First-principles data

Ge4Se3S [P-1] by Boltzmann equation in r2SCAN+rVV10 => share of the lattice thermal conductivity that is tunnelling between modes at 300 K by the Boltzmann equation in r2SCAN 3.00 %, ratio of the best direction's lattice thermal conductivity to the worst's at 300 K by the Boltzmann equation in r2SCAN 4.68, lattice thermal conductivity in its worst direction at 300 K by the Boltzmann equation in r2SCAN 1.51 W/(m K), mean width of the phonons, as a share of their frequency, at 300 K by the Boltzmann equation in r2SCAN 1.00 %, mean lattice thermal conductivity in r2SCAN with dispersion forces at 300 K 4 W/(m K)